{"compound": "rhombohedral YNiCuZn(11-20) slab", "space_group": "R3m, #160", "system": "4.1 Å film", "method": "hybrid DFT (HSE06)", "remark": "doubtful: it includes the strain energy of another functional's geometry", "surface energy [J/m²]": 1.3}
{"compound": "rhombohedral NaBiZr2O6", "space_group": "R3, #146", "system": "S incorporated on the O sublattice (4-fold site), 1 in 18", "method": "N12", "substitution energy [eV]": 3.0}
{"compound": "monoclinic Ni3In4(110) slab", "space_group": "C2/m, #12", "system": "11.6 Å film", "method": "hybrid DFT (HSE06)", "remark": "doubtful: it includes the strain energy of another functional's geometry", "surface energy [J/m²]": 1.1}
{"compound": "monoclinic CaHfSiO5", "space_group": "C2/c, #15", "system": "Ge incorporated on the Si sublattice, 1 in 4", "method": "MGGAC", "calculated widest gap near the Fermi level [eV]": 5.712, "calculated gap between filled and empty levels [eV]": 5.712}
{"compound": "monoclinic NaMn3O6", "space_group": "C2/m, #12", "method": "r2SCAN+rVV10", "remark": "doubtful: it includes the strain energy of another functional's geometry", "formation energy [eV per atom]": -2.1}
{"compound": "tetragonal TiNb4Ge3(101) slab", "space_group": "I4/mcm, #140", "system": "4.5 Å film", "method": "DFT (r2SCAN)", "surface energy [J/m²]": 1.9}
{"compound": "trigonal Mg6Rh2Pt", "space_group": "P-3m1, #164", "system": "Zn incorporated on the Pt sublattice, 1 in 4", "method": "r2SCAN+SOC", "density of states within about 0.4 eV of the Fermi level [states/eV per atom]": 0.361}
{"compound": "monoclinic LaScGeO5", "space_group": "C2/c, #15", "system": "S incorporated on the O sublattice (site 1 of 3), 3.33% S", "method": "vdW-DF2", "calculated widest gap near the Fermi level [eV]": 2.506, "calculated gap between filled and empty levels [eV]": 2.506}
{"compound": "monoclinic Pt2ZnSi2(110) slab", "space_group": "C2/m, #12", "system": "16.5 Å film", "method": "DFT (r2SCAN)", "density of states within about 0.2 eV of the Fermi level [states/eV per atom]": 0.244}
{"compound": "trigonal Cr2Se3", "space_group": "P-31c, #163", "system": "Ni incorporated on the Cr sublattice (site 2 of 3), 1 in 16", "method": "SOGGA11", "remark": "doubtful", "density of states within about 0.4 eV of the Fermi level [states/eV per atom]": 0.472, "net spin moment of the cell [μB]": 42.06, "largest spin moment on one atom [μB]": 2.877}
{"compound": "rhombohedral Ag7In6", "space_group": "R-3m, #166", "system": "neutral In-site vacancy (8-fold site), 26-atom cell", "method": "BEEF-vdW", "density of states within about 0.4 eV of the Fermi level [states/eV per atom]": 0.358}
{"compound": "tetragonal AuGaSe2", "space_group": "P42/m, #84", "system": "I incorporated on the Se sublattice, 1 in 16", "method": "rev-vdW-DF2", "remark": "doubtful: the moment doesn't fit the electron count, so bands are partly filled on this k-mesh", "calculated widest gap near the Fermi level [eV]": 1.844, "calculated gap between filled and empty levels [eV]": 0.000}